Computed values

hexagonal HfReSi (P-62m, hexagonal), (10-10) facet by r²SCAN -> surface energy 2.99 J/m2
tetragonal Lu2CuO4 (I4/mmm, tetragonal) by HSE06 (remark: with a line 81% as strong at 206 cm⁻¹) -> frequency of the strongest Raman line in HSE06 550 cm⁻¹
orthorhombic SrZn2O3 (Cmc2_1, orthorhombic) by PBEsol -> density 5.26 g/cm³, energy above competing phases 18 meV/atom
orthorhombic Ca2AlTiO5 (Ima2, orthorhombic) by r2SCAN, for the best-conducting or the mean polarisation -> energy of the lowest plasmon for the best-conducting or the mean polarisation 1.36 eV
rhombohedral ordered MgSe0.5S0.5 (R-3m, rhombohedral) by r2SCANh -> volume 18.9 Å³/atom
hexagonal ScHf3Zr2 (P-62m, hexagonal), (10-12) facet by r²SCAN -> surface energy 2.02 J/m2
triclinic Mn3Fe3(PO4)4 (P-1, triclinic) by r²SCAN -> calculated band gap 1.33 eV
orthorhombic Hf3SnC (Cmcm, orthorhombic) by r²SCAN -> lowest plasma frequency of any direction 2.64 eV, highest plasma frequency of any direction 5.14 eV, plasma frequency along a 5.14 eV, plasma frequency along b 2.64 eV, plasma frequency along c 3.46 eV, root-mean-square Fermi velocity 5.07 10⁵ m/s